{"compound": "Ir5RhSn8 intermetallic", "space_group": "#1", "method": "SevenNet-0 (machine-learned potential)", "arithmetic mean of the Voigt and Reuss shear moduli [GPa]": 28.13, "Young's modulus (Voigt–Reuss–Hill average) [GPa]": 78.32, "highest zone-center phonon frequency of the computed cell [cm-1]": 182.1, "excess enthalpy over a mechanical mixture of C2/m Rh3Sn4 and C2/m Ir3Sn4 [meV atom⁻¹]": -1.931, "νH": 0.392, "polycrystalline longitudinal sound velocity [km s⁻¹]": 3.691}
{"compound": "BaZn3Ga4 intermetallic", "space_group": "#123", "system": "Ge_Ga center, 1 of 16 replaced", "method": "DFT-PBEsol", "substitutional energy [eV]": 0.01}
{"compound": "Mn4AlC2As", "space_group": "P-6m2", "method": "DFT-PBEsol", "volume [Å3/atom]": 10.7}
{"compound": "Ta2Nb2As7P", "space_group": "P1", "method": "SCAN", "remark": "doubtful: it includes the strain energy of another functional's geometry", "enthalpy of formation [eV/atom]": -0.56}
{"compound": "BaNiGa2", "space_group": "R-3m", "system": "(10-10) surface, 7.2 Å film", "method": "DFT-HSE06", "remark": "doubtful: it includes the strain energy of another functional's geometry", "surface energy γ [J/m2]": 0.92}
{"compound": "Sr4HfCoO8", "space_group": "Cmmm", "system": "neutral Sr vacancy (site 2 of 2), 28-atom cell", "method": "DFT-r2SCAN", "remark": "doubtful", "calculated largest eigenvalue gap in the neighborhood of the Fermi level [eV]": 0.497, "calculated highest occupied to lowest unoccupied eigenvalue gap [eV]": 0.257}
{"compound": "Heusler HfPd2Al", "space_group": "Fm-3m", "system": "(110) surface, 9.0 Å film", "method": "DFT-r2SCAN", "work function φ [eV]": 4.15}
{"compound": "PbZnCd2SSe3", "space_group": "Pm", "method": "DFT-r2SCAN", "enthalpy of formation [eV/atom]": -0.67}
{"compound": "V4CrCo intermetallic", "space_group": "#123", "system": "O_i^0 center, 24-atom simulation cell, with respect to the elemental phases", "method": "DFT-PBEsol", "E_f [eV]": -2.42}
{"compound": "SrO2", "space_group": "Cmcm", "system": "Ba substituting for Sr, 25% Ba", "method": "WC", "calculated largest eigenvalue gap in the neighborhood of the Fermi level [eV]": 2.815, "calculated highest occupied to lowest unoccupied eigenvalue gap [eV]": 2.815}
{"compound": "VMnRuZn intermetallic", "space_group": "#216", "system": "(110) surface, 8.3-Å-thick slab", "method": "r2SCAN+rVV10", "remark": "doubtful", "work function φ [eV]": 4.78}
{"compound": "SrSeO3", "space_group": "#11", "system": "(100) surface, 8.4-Å-thick slab", "method": "TASK", "ionization energy [eV]": 5.27}
{"compound": "CaMg2S3", "space_group": "Immm", "system": "(010) surface, 10.8 Å film", "method": "SCAN+rVV10", "EA [eV]": 1.75}
{"compound": "MgCu2P2O8", "space_group": "P1", "system": "As substituting for P (site 2 of 2), 1 in 8", "method": "DFT-HSE06", "calculated highest occupied to lowest unoccupied eigenvalue gap [eV]": 3.686, "net spin magnetisation per cell [μ_B]": 0.000, "largest on-site spin moment [μ_B]": 0.806}
{"compound": "aluminum boride (AlB2)", "system": "(11-20) surface slab, t ≈ 8 Å, outermost Al atoms replaced with Sc", "method": "DFT-HSE06", "work function φ [eV]": 3.89}
{"compound": "ordered Ga0.75Al0.25P0.75Sb0.25", "space_group": "#160", "system": "V_P^0 center (next to 4 Ga), periodic cell with 32 atoms", "method": "DFT-r2SCAN", "remark": "doubtful: the moment doesn't fit the electron count, so bands are partly filled on this k-mesh", "calculated highest occupied to lowest unoccupied eigenvalue gap [eV]": 0.000}